Relaxed structures from a DFT study of randomly placed Ru atoms on Ta sites in Ta (Im-3m); 12.0 per 100 lattice sites

They can include metastable forms, forms that only their symmetry keeps from distorting, and reference structures, such as a clean host or a free molecule. Many lattices were held, and may come from another functional. Learned potentials proposed many of the starting structures, and made any amorphous part.

A periodic cell (24 Ru and 176 Ta atoms), relaxed in PBEsol with the lattice free:
200
Lattice="-3.242 -6.4627 -12.9223 3.2422 -12.9383 6.4675 -14.5636 -1.616 4.8397" pbc="T T T"
Ta -4.833 -8.091 -11.3
Ta -6.49 -9.742 -9.704
Ta -3.212 -9.71 -9.685
Ta -6.472 -6.475 -9.7
Ta -3.186 -6.477 -9.723
Ru -1.649 -14.575 -8.097
Ta -8.158 -11.348 -8.088
Ta -4.825 -11.329 -8.095
Ta -11.331 -8.111 -8.056
Ta -8.134 -8.13 -8.05
Ta -4.869 -8.091 -8.077
Ru -1.628 -8.113 -8.096
Ta -14.62 -8.034 -8.085
Ta -4.817 -4.857 -8.09
Ta -1.559 -11.367 -8.043
Ta -6.455 -16.151 -6.499
Ta -3.212 -16.13 -6.525
Ru -12.947 -12.962 -6.451
Ta -9.739 -12.958 -6.461
Ta -6.466 -12.976 -6.496
Ta -3.205 -12.983 -6.514
Ta -16.192 -9.726 -6.503
Ta -12.995 -9.695 -6.464
Ru -9.743 -9.726 -6.472
Ta -6.451 -9.727 -6.47
Ta -3.171 -9.688 -6.494
Ta -12.948 -6.455 -6.466
Ta -6.477 -6.471 -6.453
Ta -3.19 -6.514 -6.519
Ta -9.732 -6.44 -6.461
Ta -8.172 -17.757 -4.878
Ta -4.862 -17.779 -4.879
Ta -1.606 -17.769 -4.87
Ta -14.582 -14.581 -4.856
Ta -11.35 -14.584 -4.865
Ta -8.165 -14.598 -4.866
Ta -4.825 -14.552 -4.87
Ta -1.542 -14.491 -4.853
Ta -11.368 -11.339 -4.893
Ta -8.142 -11.326 -4.896
Ta -4.82 -11.316 -4.872
Ta -1.549 -11.318 -4.854
Ta -14.622 -8.103 -4.862
Ta -8.135 -8.12 -4.879
Ta -14.567 -11.33 -4.836
Ta -11.357 -8.121 -4.847
Ta -4.803 -8.064 -4.841
Ta -1.574 -8.012 -4.845
Ta -4.812 -4.852 -4.819
Ta -1.61 -4.868 -4.823
Ta -8.119 -4.813 -4.823
Ta -6.466 -16.167 -3.267
Ta 0.032 -16.202 -3.273
Ta -6.49 -12.935 -3.264
Ta -3.215 -12.936 -3.262
Ta -9.721 -19.39 -3.218
Ta -6.492 -19.391 -3.221
Ru -9.756 -16.175 -3.249
Ta -3.194 -16.152 -3.246
Ta -13.004 -16.118 -3.201
Ta -12.986 -12.935 -3.177
Ta -9.76 -12.922 -3.244
Ru 0.008 -12.916 -3.226
Ta -12.989 -9.667 -3.207
Ta -9.739 -9.709 -3.203
Ta -6.475 -9.694 -3.241
Ta -3.193 -9.702 -3.246
Ta -16.138 -6.495 -3.185
Ta -12.979 -6.482 -3.212
Ta -9.744 -6.504 -3.235
Ta -6.492 -6.472 -3.243
Ru -3.203 -6.438 -3.245
Ta -6.445 -3.248 -3.229
Ta -3.199 -3.168 -3.209
Ta -8.146 -17.748 -1.653
Ta -8.126 -14.569 -1.659
Ta -14.559 -17.789 -1.636
Ta -11.385 -17.794 -1.648
Ta -4.844 -17.785 -1.612
Ta -11.323 -14.579 -1.646
Ru -14.539 -14.511 -1.584
Ta -4.837 -14.545 -1.616
Ta -1.551 -14.508 -1.617
Ta -11.379 -11.297 -1.584
Ta -8.109 -11.329 -1.616
Ta -4.826 -11.307 -1.622
Ta -1.545 -11.333 -1.621
Ta -14.555 -11.227 -1.599
Ta -11.375 -8.116 -1.561
Ta -8.088 -8.087 -1.6
Ru -14.575 -8.013 -1.604
Ta -4.802 -8.036 -1.615
Ta -1.652 -8.042 -1.639
Ta -4.808 -4.878 -1.618
Ta -1.654 -4.907 -1.617
Ta -14.573 -4.821 -1.612
Ta -11.321 -4.826 -1.62
Ta -8.119 -4.816 -1.631
Ru -1.612 -1.627 -1.628
Ru -12.947 -19.39 -0.01
Ta -9.738 -16.177 0.022
Ta -3.211 -16.152 0.017
Ta 0.021 -16.181 0.009
Ta -12.978 -16.119 -0.009
Ta -6.479 -16.148 -0.023
Ta -12.983 -12.961 0.022
Ta -9.731 -12.933 0.019
Ta -6.474 -12.936 0.003
Ta -3.233 -12.938 -0.015
Ru 0.011 -12.905 0.003
Ru -12.914 -9.727 0.037
Ta -6.453 -9.69 0.017
Ta -3.218 -9.718 0.007
Ta 0.034 -9.657 -0.049
Ta -12.973 -6.486 -0.015
Ta -9.723 -6.486 -0.003
Ta -6.489 -6.466 -0.007
Ru -3.232 -6.455 -0.002
Ta 0.041 -6.489 -0.029
Ta -9.709 -3.254 0.043
Ta -6.48 -3.235 -0.017
Ta -3.221 -3.198 -0.036
Ta -0.009 -3.23 -0.024
Ta -9.698 -9.687 0.054
Ta -11.364 -17.822 1.592
Ta -8.088 -17.76 1.646
Ta -11.334 -14.536 1.621
Ta -1.603 -14.501 1.615
Ta 1.612 -14.515 1.576
Ta -14.517 -11.253 1.61
Ta -11.386 -11.262 1.632
Ta -1.591 -11.341 1.601
Ta -14.49 -8.121 1.613
Ta -1.612 -8.076 1.554
Ta -4.849 -8.046 1.631
Ta -11.308 -4.874 1.64
Ta -4.862 -4.904 1.608
Ta -1.633 -4.879 1.579
Ta -14.583 -4.829 1.631
Ta -8.128 -1.583 1.585
Ta -4.854 -1.626 1.601
Ta -8.06 -14.57 1.661
Ta -4.839 -14.544 1.675
Ta -8.095 -11.313 1.673
Ta -4.811 -11.325 1.666
Ta -11.325 -8.101 1.665
Ta -8.087 -8.049 1.699
Ta -8.085 -4.893 1.671
Ta -12.984 -16.116 3.204
Ta -12.944 -12.937 3.25
Ta -6.477 -12.921 3.25
Ru -3.219 -12.918 3.227
Ru -12.969 -9.684 3.194
Ta -6.467 -9.707 3.249
Ta 0.009 -9.684 3.234
Ta -12.953 -6.472 3.228
Ta -12.907 -3.237 3.221
Ta -6.496 -3.234 3.208
Ta -9.742 -16.159 3.258
Ru -6.467 -16.158 3.25
Ta -9.736 -12.914 3.264
Ta 0.051 -12.937 3.258
Ta -9.728 -9.74 3.304
Ta -3.208 -9.646 3.251
Ru -9.701 -6.497 3.259
Ru -6.482 -6.477 3.25
Ta -3.188 -6.497 3.271
Ta 0.013 -6.531 3.252
Ta -9.7 -3.234 3.256
Ta -4.877 -14.517 4.838
Ta -1.661 -14.53 4.81
Ta -1.645 -11.351 4.799
Ta 1.621 -11.31 4.839
Ta -11.294 -8.08 4.821
Ru -1.621 -8.098 4.817
Ta -11.312 -14.541 4.859
Ta -8.028 -14.531 4.877
Ru -11.288 -11.333 4.884
Ta -8.03 -11.311 4.923
Ta -4.862 -11.333 4.876
Ta -8.124 -8.066 4.873
Ta -4.942 -8.103 4.856
Ta -11.281 -4.907 4.855
Ta -8.105 -4.922 4.853
Ta -12.936 -12.923 6.417
Ta -9.743 -12.894 6.439
Ta 0.041 -12.942 6.432
Ta -12.905 -9.742 6.416
Ta -9.697 -16.131 6.484
Ru -6.489 -12.918 6.484
Ta -3.237 -12.926 6.47
Ta -9.746 -9.751 6.475
Ru -6.497 -9.718 6.481
Ta -12.945 -6.511 6.466
Ta -11.322 -14.531 8.119
Ta -8.094 -14.485 8.091
Ta -11.332 -11.322 8.14
Ta -8.084 -11.31 8.094
Ru -9.712 -12.908 9.69
Ta -11.297 -14.525 11.276

A periodic cell (24 Ru and 176 Ta atoms), relaxed in PBEsol with the lattice free:
200
Lattice="0.0015 -6.4486 -12.9423 -12.9402 -6.4644 3.245 -6.4671 12.9258 -6.4846" pbc="T T T"
Ru -8.099 4.885 -17.793
Ta -6.497 0.052 -16.19
Ta -12.908 3.257 -16.194
Ta -9.684 3.285 -16.245
Ta -6.526 3.304 -16.212
Ta -6.504 6.47 -16.23
Ta -8.073 -1.647 -14.612
Ta -4.889 -1.633 -14.593
Ta -11.293 1.646 -14.563
Ta -17.772 1.665 -14.587
Ta -14.56 1.655 -14.598
Ta -8.112 1.674 -14.559
Ta -4.837 1.663 -14.583
Ta -11.294 4.836 -14.564
Ta -4.864 4.869 -14.566
Ta -17.748 -1.597 -14.539
Ta -14.558 -1.619 -14.548
Ta -11.31 -1.592 -14.549
Ta -8.097 4.88 -14.512
Ta -9.669 -3.248 -12.976
Ta -6.499 -3.222 -12.956
Ta -6.476 0.001 -12.953
Ta -6.455 3.231 -12.959
Ta -12.949 3.255 -12.951
Ta -9.76 6.536 -12.985
Ru -6.484 6.479 -12.963
Ta -3.223 -6.445 -12.919
Ta -0.008 -6.443 -12.936
Ru -16.186 -3.212 -12.921
Ta -12.895 -3.224 -12.924
Ta -3.287 -3.23 -12.925
Ta -16.181 0.041 -12.937
Ta -12.917 0.004 -12.942
Ta -9.684 -0.023 -12.936
Ta -3.229 0.04 -12.918
Ta -16.176 3.266 -12.908
Ru -9.704 3.263 -12.947
Ta -8.1 -8.074 -11.365
Ta -4.915 -8.003 -11.351
Ta -14.572 -4.815 -11.354
Ta -14.568 -1.643 -11.352
Ta -11.304 4.852 -11.367
Ta -8.125 4.861 -11.364
Ta -4.898 4.864 -11.356
Ta -8.09 8.066 -11.368
Ta -14.554 -8.057 -11.318
Ta -11.255 -8.1 -11.304
Ta -11.279 -4.834 -11.298
Ta -8.071 -4.838 -11.329
Ta -4.926 -4.831 -11.335
Ta -1.657 -4.802 -11.302
Ta -8.072 -1.662 -11.281
Ta -11.278 -1.639 -11.274
Ta -4.887 -1.641 -11.3
Ta -1.632 -1.608 -11.33
Ta -17.818 1.611 -11.304
Ta -14.541 1.612 -11.315
Ta -11.293 1.635 -11.328
Ta -4.865 1.614 -11.316
Ta -8.116 1.652 -11.338
Ta -14.52 4.869 -11.33
Ru -6.508 -3.22 -9.756
Ta -12.954 -9.666 -9.698
Ru -9.694 -9.67 -9.715
Ta -12.94 -6.417 -9.674
Ta -9.668 -6.445 -9.726
Ta -6.446 -6.41 -9.665
Ta -3.256 -6.424 -9.699
Ru -9.684 -3.225 -9.694
Ta -16.135 -0.042 -9.688
Ta -12.93 -0.047 -9.678
Ta -9.657 0.011 -9.691
Ta -6.406 -0.027 -9.68
Ta -3.199 -0.014 -9.7
Ta -16.138 3.238 -9.686
Ta -6.485 3.242 -9.715
Ta -12.923 3.252 -9.664
Ta -9.74 3.27 -9.654
Ta -12.936 6.423 -9.657
Ta -9.758 6.447 -9.703
Ta -6.496 6.467 -9.696
Ta -6.475 9.694 -9.731
Ta -16.128 -3.224 -9.637
Ta -12.991 -3.24 -9.649
Ta -3.291 -3.197 -9.629
Ta -11.301 -8.063 -8.092
Ta -8.081 -8.048 -8.121
Ta -1.607 -4.859 -8.068
Ru -14.54 -4.848 -8.077
Ta -11.26 -4.825 -8.088
Ta -8.05 -4.752 -8.126
Ru -4.837 -4.833 -8.069
Ru -14.536 -1.654 -8.085
Ta -11.229 -1.672 -8.09
Ta -7.997 -1.612 -8.101
Ru -4.799 -1.61 -8.099
Ru -1.635 -1.618 -8.1
Ta -17.814 1.587 -8.123
Ta -14.531 1.594 -8.084
Ta -11.303 1.575 -8.074
Ta -8.069 1.609 -8.06
Ta -4.878 1.586 -8.062
Ta -17.807 4.846 -8.108
Ru -11.346 4.831 -8.107
Ru -14.519 4.865 -8.078
Ta -8.128 4.894 -8.064
Ta -4.847 4.85 -8.102
Ta -11.325 8.079 -8.08
Ta -8.123 8.078 -8.08
Ta -12.967 -6.443 -6.46
Ta -9.666 -6.424 -6.454
Ta -6.45 -6.392 -6.462
Ta -16.137 -3.257 -6.488
Ta -12.939 -3.253 -6.491
Ta -6.417 -3.154 -6.528
Ta -3.28 -3.196 -6.518
Ta -0.04 -3.182 -6.5
Ta -12.928 -0.061 -6.48
Ta -3.248 -0.055 -6.533
Ta -16.144 -0.042 -6.504
Ru -6.465 0.083 -6.468
Ta -16.137 3.225 -6.517
Ta -3.255 3.206 -6.476
Ta -12.907 3.259 -6.492
Ta -9.771 3.284 -6.465
Ta -6.513 3.271 -6.496
Ta -16.113 6.434 -6.509
Ta -12.89 6.381 -6.497
Ru -9.683 6.534 -6.475
Ta -6.46 6.489 -6.469
Ta -6.502 9.738 -6.454
Ta -9.702 9.771 -6.477
Ta -12.98 -9.654 -6.44
Ta -9.616 -3.207 -6.434
Ta -9.653 -0.055 -6.427
Ru -8.106 -1.59 -4.874
Ta -4.946 -1.599 -4.874
Ta -1.651 -1.609 -4.866
Ta -17.788 1.621 -4.866
Ta -14.531 1.59 -4.862
Ta -11.299 1.555 -4.861
Ta -8.063 1.621 -4.866
Ta -4.928 1.602 -4.867
Ta -1.62 1.612 -4.858
Ta -14.541 4.84 -4.863
Ru -11.333 4.829 -4.859
Ta -17.788 4.858 -4.872
Ta -8.118 4.864 -4.882
Ta -14.564 8.115 -4.889
Ta -11.296 8.08 -4.901
Ta -8.127 8.056 -4.893
Ta -11.29 -8.056 -4.844
Ta -14.545 -4.845 -4.829
Ta -11.271 -4.838 -4.82
Ta -8.055 -4.756 -4.773
Ta -4.9 -4.782 -4.807
Ta -11.275 -1.693 -4.824
Ta -14.536 -1.633 -4.823
Ta -4.901 4.819 -4.834
Ta -4.834 8.12 -4.836
Ta -6.554 -0.073 -3.291
Ta -16.165 3.225 -3.272
Ta -12.909 3.244 -3.277
Ta -9.749 3.23 -3.295
Ru -6.507 3.201 -3.264
Ta -9.736 6.441 -3.263
Ta -16.157 6.461 -3.259
Ta -12.916 6.452 -3.283
Ta -12.936 -6.459 -3.249
Ta -9.644 -6.481 -3.185
Ru -9.684 -3.287 -3.219
Ta -12.9 -3.22 -3.193
Ru -6.468 -3.246 -3.212
Ta -3.247 -3.226 -3.241
Ta -9.697 -0.096 -3.232
Ta -16.17 -0.007 -3.226
Ta -12.9 -0.04 -3.202
Ta -3.306 -0.002 -3.249
Ta -3.246 3.206 -3.246
Ta -3.249 6.44 -3.23
Ta -8.078 1.543 -1.652
Ta -11.224 -4.789 -1.597
Ta -8.072 -4.789 -1.616
Ta -8.122 -1.705 -1.633
Ta -14.577 -1.631 -1.596
Ru -11.349 -1.579 -1.59
Ta -4.939 -1.6 -1.615
Ta -1.64 -1.598 -1.642
Ta -14.565 1.639 -1.609
Ta -11.304 1.617 -1.626
Ta -4.938 1.599 -1.637
Ta -1.627 1.624 -1.623
Ta -12.923 -6.437 -0.004
Ru -9.659 -3.251 0.02
Ta -6.469 -3.254 -0.006
Ta -12.887 -3.193 -0.012
Ta -12.919 -0.01 -0.007
Ta -9.744 -0.046 -0.038
Ru -6.5 -0.011 -0.012
Ta -11.266 -4.801 1.618

A periodic cell (24 Ru and 176 Ta atoms), relaxed in PBEsol with the lattice free:
200
Lattice="-0.0067 -6.4625 12.9519 0.0004 -12.9404 -6.4835 16.1682 0.003 -0.0069" pbc="T T T"
Ta 9.686 -12.886 -6.45
Ru 3.245 -12.95 -6.44
Ta 1.6 -11.372 -4.898
Ta 4.807 -11.358 -4.91
Ru 8.088 -11.302 -4.897
Ta 11.366 -11.267 -4.917
Ta 14.584 -11.295 -4.933
Ru 0.006 -12.921 -3.29
Ta 6.512 -12.921 -3.273
Ta 9.69 -12.895 -3.259
Ta 12.918 -12.899 -3.267
Ta 3.234 -9.721 -3.315
Ta 6.484 -9.728 -3.298
Ta 9.689 -9.719 -3.304
Ta 16.163 -9.678 -3.32
Ta 3.255 -12.944 -3.229
Ta 12.942 -9.702 -3.246
Ta 9.726 -6.502 -3.241
Ta 1.584 -11.338 -1.666
Ta 14.575 -11.325 -1.655
Ta 1.61 -8.087 -1.696
Ta 4.84 -8.091 -1.664
Ta 14.578 -8.082 -1.673
Ta 1.653 -4.816 -1.691
Ta 4.811 -4.835 -1.679
Ta 14.586 -4.838 -1.661
Ta 4.865 -14.562 -1.601
Ta 8.105 -14.562 -1.627
Ta 11.351 -14.553 -1.571
Ta 1.584 -14.517 -1.645
Ta 14.564 -14.526 -1.633
Ta 4.859 -11.334 -1.631
Ta 8.094 -11.32 -1.582
Ta 11.324 -11.308 -1.603
Ta 8.094 -8.102 -1.624
Ta 11.339 -8.085 -1.627
Ta 8.085 -4.867 -1.641
Ta 11.349 -4.858 -1.629
Ta 3.172 -3.202 -0.056
Ru 12.958 -16.136 -0.011
Ta 3.224 -12.952 0.014
Ta 9.7 -12.976 0.049
Ta 12.941 -12.906 -0.012
Ta 16.143 -12.934 0.033
Ta 3.219 -9.715 -0.004
Ta 6.47 -9.723 0.009
Ta 9.732 -9.703 0.05
Ta 12.968 -9.656 0.05
Ta 16.141 -9.686 0.01
Ta 3.212 -6.464 -0.038
Ta 6.455 -6.472 -0.008
Ta 9.736 -6.47 0.038
Ta 12.999 -6.495 0.03
Ta 16.164 -6.479 -0.009
Ta 0.015 -3.193 -0.044
Ta 6.442 -3.221 -0.026
Ta 9.714 -3.221 -0.004
Ta 12.967 -3.22 -0.014
Ta 6.496 -16.152 0.05
Ta 9.722 -16.174 0.08
Ta 6.502 -12.973 0.05
Ru 8.136 -14.584 1.622
Ta 14.521 -14.556 1.639
Ta 11.381 -14.547 1.65
Ta 1.592 -11.331 1.618
Ta 1.625 -8.097 1.604
Ta 4.842 -8.108 1.639
Ru 14.591 -8.104 1.596
Ta 4.831 -4.855 1.613
Ta 8.098 -4.873 1.645
Ta 14.54 -4.85 1.64
Ta 1.604 -4.841 1.596
Ta 1.623 -1.556 1.606
Ta 4.811 -1.594 1.591
Ta 8.088 -1.633 1.608
Ta 11.335 -1.586 1.613
Ta 14.603 -1.552 1.612
Ta 1.555 -14.579 1.652
Ta 4.863 -14.608 1.665
Ta 4.836 -11.353 1.659
Ta 14.518 -11.352 1.659
Ta 8.1 -11.329 1.68
Ta 11.351 -11.326 1.679
Ta 8.091 -8.077 1.671
Ta 11.37 -8.018 1.697
Ta 11.36 -4.85 1.665
Ru 16.137 -16.173 3.137
Ru 6.423 -16.244 3.246
Ta 9.685 -16.135 3.219
Ta 12.948 -16.118 3.243
Ru 12.89 -12.889 3.21
Ta 12.944 -9.588 3.243
Ta 16.158 -6.528 3.217
Ta 3.22 -3.234 3.245
Ta 6.469 -3.225 3.239
Ta 12.958 -3.171 3.228
Ta 16.158 -3.245 3.212
Ta 3.167 -16.218 3.259
Ta 6.511 -13.035 3.252
Ta 9.648 -13.012 3.257
Ta 3.19 -12.948 3.258
Ta 16.131 -12.934 3.301
Ta 3.161 -9.731 3.299
Ta 6.461 -9.741 3.286
Ta 9.75 -9.691 3.305
Ta 16.152 -9.678 3.256
Ta 3.19 -6.508 3.277
Ta 6.45 -6.477 3.282
Ta 9.749 -6.486 3.326
Ru 12.96 -6.363 3.269
Ta 9.736 -3.225 3.281
Ru 1.597 -17.788 4.847
Ta 8.067 -17.788 4.784
Ta 11.296 -17.731 4.826
Ta 14.537 -17.682 4.8
Ta 1.601 -14.565 4.824
Ta 4.839 -14.608 4.827
Ru 8.086 -14.6 4.831
Ta 11.366 -14.55 4.836
Ta 11.34 -11.381 4.843
Ru 1.563 -11.315 4.843
Ta 14.512 -11.291 4.816
Ta 14.497 -8.009 4.826
Ta 4.824 -17.817 4.862
Ru 14.597 -14.479 4.855
Ta 4.816 -11.407 4.892
Ta 8.14 -11.368 4.888
Ru 1.581 -8.123 4.878
Ta 4.829 -8.131 4.891
Ta 8.069 -8.077 4.907
Ru 11.289 -8.061 4.932
Ta 4.836 -4.869 4.894
Ta 1.584 -4.837 4.864
Ta 8.121 -4.844 4.933
Ta 11.386 -4.811 4.879
Ta 14.514 -4.82 4.854
Ta 16.161 -16.133 6.339
Ta 12.934 -19.378 6.434
Ta 3.195 -16.221 6.392
Ta 9.643 -16.162 6.407
Ru 3.27 -13.002 6.432
Ta 6.52 -13.005 6.407
Ta 13.005 -12.971 6.388
Ta 0.052 -12.885 6.422
Ta 0.022 -9.701 6.443
Ta 12.92 -9.652 6.426
Ta 6.486 -19.376 6.472
Ta 6.49 -16.189 6.452
Ru 12.905 -16.167 6.46
Ru 9.768 -12.934 6.451
Ta 3.121 -9.779 6.457
Ta 6.432 -9.757 6.498
Ta 9.739 -9.641 6.461
Ta 3.17 -6.528 6.499
Ta 6.454 -6.476 6.533
Ta 16.136 -6.471 6.452
Ta 9.757 -6.427 6.535
Ta 12.874 -6.428 6.492
Ta 3.228 -3.251 6.517
Ta -0.001 -3.219 6.452
Ta 1.625 -14.552 7.982
Ta 4.836 -14.553 8.004
Ta 11.327 -14.556 8.002
Ta 14.53 -14.576 8.002
Ta 8.127 -14.522 8.026
Ta 11.31 -11.351 8.021
Ru 1.555 -11.329 8.035
Ta 8.134 -11.348 8.045
Ta 14.535 -11.31 8.025
Ta 4.776 -11.345 8.061
Ta 1.626 -8.134 8.141
Ta 4.785 -8.141 8.137
Ta 8.088 -8.07 8.133
Ta 11.288 -8.029 8.144
Ta 14.536 -8.036 8.075
Ta 1.556 -4.849 8.133
Ru 11.303 -4.804 8.092
Ta 14.534 -4.754 8.086
Ta 4.826 -4.871 8.152
Ta 8.057 -4.851 8.182
Ta 0.015 -12.895 9.618
Ta 3.176 -12.903 9.618
Ta 6.45 -12.946 9.644
Ta 12.954 -12.947 9.659
Ta 0.054 -9.686 9.679
Ru 3.276 -9.704 9.673
Ta 6.478 -9.725 9.696
Ta 9.708 -9.723 9.698
Ta 12.915 -9.67 9.679
Ta 0.017 -6.456 9.738
Ta 6.394 -6.502 9.744
Ru 9.65 -6.445 9.749
Ta 12.907 -6.369 9.68
Ta 3.124 -6.486 9.799
Ru 1.553 -8.068 11.346
Ta 4.759 -8.091 11.328
Ta 8.085 -8.053 11.318
Ta 11.283 -8.026 11.309
Ta 14.535 -8.042 11.304
Ta 0.049 -6.429 12.844
